Computed values

We ran DFT-PBEsol on AsAt3 (R-3) (remark: doubtful: it includes the strain energy of another functional's geometry) and found that its heat of formation is -0.29 eV atom⁻¹.
We ran DFT (LDA) on ScNi$_{4}$Zn (F-43m) (remark: doubtful: it includes the strain energy of another functional's geometry) and found that its heat of formation is -0.44 eV atom⁻¹.
When Ba$_{2}$SnTe$_{3}$ (C2/c) (-0.75% biaxial strain in the (001) plane) is calculated with MACE-MPA-0 (machine-learned potential), the energy difference ΔE with respect to the unstrained lattice is 0.803 meV per atom and the average in-plane stress (σ$_{xx}$ + σ$_{yy}$)/2 (tensile > 0) is -0.420 GPa.
When MnNi3Pd (I4mm) is calculated with DFT-HSE06, the magnetic moment is 1.31 μ_B/atom.
We ran r2SCAN+D3(BJ) on Bi$_{3}$S$_{3}$Te$_{2}$ (I4/mmm) and found that its mean atomic volume is 26.8 Å³/atom.
We ran DFT-r2SCAN on NaSrGeNbO$_{6}$ (F-43m) and found that its mean atomic volume is 11.5 Å³/atom.
When Ni$_{3}$GaVSe$_{8}$ (R3m) is calculated with PET-OMat-S (machine-learned potential), the heat of formation is -0.38 eV atom⁻¹.
When Sc$_{2}$In$_{4}$Te$_{3}$S$_{5}$ (Pm) (+0.75% shear strain between [100] and [010]) is calculated with rev-vdW-DF2, the density of states within about 0.4 eV of the Fermi energy is 0.332 states/eV per atom, the energy difference ΔE with respect to the unstrained lattice is 0.093 meV per atom and the τ$_{shear}$ is 0.141 GPa.
When Pd$_{2}$Sn$_{3}$ (P6$_{3}$/mmc) is calculated with DFT-PBEsol, the bulk modulus is 103 GPa.
We ran HSE06+D3(BJ) on Zr3V2Se10 (C2/m) and found that its magnetic moment is 0.14 μ_B/atom.
We ran DFT-r2SCAN on Nb12InAl3 (Pmmm) (-0.75% uniaxial strain along [010]) and found that its lattice parameter a is 5.215 Å, its unit cell dimension b is 5.197 Å, its c-axis lattice parameter is 10.42 Å, its crystallographic density D$_{x}$ is 7.706 g/cc, its nearest-neighbor distance averaged over all atoms is 2.621 Å and its minimum first-shell distance around Nb is 2.475 Å.
When HfZrV$_{2}$C$_{2}$N$_{2}$ (C2/m) is calculated with r2SCAN+D3(BJ), the density of states within about 0.4 eV of the Fermi energy is 0.503 states/eV per atom, the spin polarisation in the vicinity of the Fermi level is 55.51 % and the maximum local spin moment is 1.760 Bohr magnetons.
We ran r2SCAN+rVV10 on CH$_{8}$N$_{4}$O$_{4}$Te (P-1) (+1% biaxial strain in the (100) plane) and found that its mean atomic volume is 9.2 Å³/atom.
When TiVNi$_{2}$Si$_{4}$ (P4/mmm) (P4/mmm order with 67% unlike pairs) is calculated with DFT-r2SCAN, the mean atomic volume is 12.1 Å³/atom.
We ran DFT-r2SCAN on PdPt$_{2}$SbTe (P2$_{1}$/m) (remark: doubtful: the cells may differ in a second way, such as a distortion that only some of them made, so their differences needn't come from the stated change) and found that its density of states within about 0.2 eV of the Fermi energy is 0.458 states/eV per atom.
When KCoO$_{2}$ (R-3m) is calculated with DFT-PBEsol (remark: without LO-TO splitting), the highest Γ-point phonon frequency is 565 1/cm.